DFT results

monoclinic HfCaNa2Te4 [P2/m] by HSE -> min. Hf–1NN distance 2.890 Å, longest Hf–X distance (X = first-shell neighbor) 2.951 Å
HfSnPt2S8 [P2/m] by r2SCAN+rVV10 -> min. Hf–1NN distance 2.531 Å, longest Hf–X distance (X = first-shell neighbor) 2.567 Å
monoclinic HfNb<sub>3</sub>Si<sub>2</sub>Ge<sub>2</sub> [Pm] by r²SCAN -> min. Hf–1NN distance 2.635 Å, longest Hf–X distance (X = first-shell neighbor) 2.772 Å
monoclinic HfMnAu<sub>6</sub> [C2/m] by GGA-PBEsol -> min. Hf–1NN distance 2.876 Å, longest Hf–X distance (X = first-shell neighbor) 2.932 Å
monoclinic Hf<sub>2</sub>O<sub>3</sub> (hafnium sesquioxide) [C2/m] by r²SCAN -> min. Hf–1NN distance 2.101 Å, longest Hf–X distance (X = first-shell neighbor) 2.229 Å
orthorhombic HfZr<sub>2</sub>Rh<sub>3</sub> [Immm], (001)-plane biaxial strain: -1.5% by r²SCAN (remark: doubtful) -> min. Hf–1NN distance 2.684 Å, longest Hf–X distance (X = first-shell neighbor) 2.708 Å
monoclinic HfZr<sub>2</sub>Pd<sub>4</sub>As<sub>4</sub> [Pm] by r²SCAN -> min. Hf–1NN distance 2.749 Å, longest Hf–X distance (X = first-shell neighbor) 3.199 Å